Simulation summary

formula  symmetry  theory  remark  density of states within about 0.4 eV of the Fermi level [states/eV per atom]
PtGa2S4  C2/m, monoclinic  HSE06 hybrid DFT  doubtful: a missing or small moment may come from starting with too little spin, or none  0.319
Ba2AgAuAsP  Cm, monoclinic  r2SCAN+SOC  -  0.084